Calculated properties

Q: What does PBEsol give for a (11-20) film of Ti (about 7 Å thick, with Ni for the outermost Ti)?
A: The work function is 4.58 eV.

Task: estimate the HSE06 result for orthorhombic Ga2AlAs2Sb (Imm2).
Answer: calculated widest gap near the Fermi level 1.218 eV and calculated gap between filled and empty levels 1.218 eV

Q: What does HSE06@PBE give for the monoclinic HZO (0 1 0) surface (Pc) (d_slab = 15.1 Å)?
A: The calculated smallest direct gap is 5.363 eV.

Task: estimate the PBEsol result for Y substituting for Sr in SrCu4As2 (R-3m) (1 in 4).
Answer: density of states within about 0.4 eV of the Fermi level 0.225 states/eV per atom

Q: What does r2SCAN give for a Bi_Se center in pyrite-type osmium diselenide (sublattice concentration 1/16) (remark: doubtful: it includes the strain energy of another functional's geometry)?
A: The substitution energy is 2.30 eV.

Q: What does PBE give for a B_C center in trigonal Ti2NbCN2 (P3m1) (sublattice concentration 1/4)?
A: The lattice constant a is 3.074 Å, the lattice constant c is 7.529 Å, the mean distance from the doped site to its 6 nearest neighbours is 2.195 Å and the change in volume per atom is 0.837 %.

Q: What does PBE give for the tetragonal lithium metaborate (1 1 0) surface (d_slab = 4.5 Å)?
A: The surface energy is 0.68 J/m2.

Q: What does PBEsol give for K4Na4AsPCl2 (Pm)?
A: The volume is 28.8 Å³/atom.